Crystal, Symmetry, System, Method, Remark, Result
third intermediate in breaking the Si-N bond of the silicon nitride model cluster SiF₃-NHSiF₃ with H₃PO₄ in water, -, "3 further explicit waters, etchant at 1 mol/L, associative path; at this point: adduct", ωB97M-V/SMD//B3LYP-D4, -, Wiberg index of the scissile Si–N bond to the leaving group 0.39; intrinsic atomic orbital partial charge on the central silicon atom 1.96 e; IAO partial charge of the leaving nitrogen atom -0.98 e
WO3, P21/c, Bi on W's site, hybrid DFT (HSE06), "spin-orbit coupling matters here, and is left out; the host's gap is unsure; not checked against measurements", (3+/+) level relative to the valence band maximum 1.04 eV; (3+/+) level's depth below the conduction band minimum 2.13 eV; (+/-) level relative to the valence band maximum 1.04 eV; (+/-) level's depth below the conduction band minimum 2.13 eV; (-/3-) level relative to the valence band maximum 2.41 eV; (-/3-) level's depth below the conduction band minimum 0.75 eV
Re, P6₃/mmc, "freestanding (0001) thin film (t = 2.9 nm), 13-layer slab", DFT (r2SCAN), -, geometry-optimised interlayer separation (layers 1 and 2 from the top) 2.087 Å; geometry-optimised interlayer separation (layers 2 and 3 from the top) 2.317 Å; geometry-optimised interlayer separation (layers 3 and 4 from the top) 2.171 Å
OsOCl₃ + Cl channel of gas-phase OsOCl₄ dissociation, -, -, CCSD(T)//ωB97X-D3(BJ), not checked against measurements; some of this molecule's thresholds have a large triples correction, energy required to break the bond at T = 0 K 2.37 eV
HfZrO4, Pc, "N on O's site, on the O site with 2 Hf + 1 Zr neighbours at a mean 2.11 Å, net spin 1 μB at charge +2 and 0 μB at charge +1, in a metastable form at charge +1", HISS, the host also self-traps holes; such values missed their lab check, "vertical emission energy for radiative hole capture at charge state +1 1.45 eV; vertical valence-band-to-defect transition energy, initial charge +2 4.10 eV"
"indium gallium oxide (amorphous, 3 In per 1 Ga)", -, "O atom (neighbours Ga at 1.90 Å (which has 4 O), In at 2.08 Å (7 O), In at 2.16 Å (6 O), In at 2.39 Å (6 O)), quenched structure 8, no defects, broadening of 1 eV, energy axis shifted so the ZnO peak matches experiment", r2SCAN with half a core hole, such values missed their lab check; a learned potential made the glass, photon energy at which the O K-edge absorption cross section first reaches 0.25 Mb 532.43 eV; O K-edge absorption centroid position in the 528–548 eV window 538.55 eV; location of the 1st of 2 maxima in the O K-edge absorption cross-section 534.2 eV; O K-edge absorption peak energy (2nd of 2 peaks) 537.8 eV
O vacancy near the interface of nitrided SiO2 on 4H-SiC(11-20), -, "z = 0.6 Å into a-SiO₂ (z = 0 at interface 1), bonding neighbors: 2 Si", TASK, one site in one model; the defect moves or rebonds away from this site; the same calculation in HSE06 missed its lab check, U_eff (q = -1) -1.95 eV
AlAs, F4̄3m, fully relaxed (001)[110] shear deformation, DFT (r2SCAN), -, Al-As bond length (most elongated bond of this type) under a shear strain of 38.5% 2.925 Å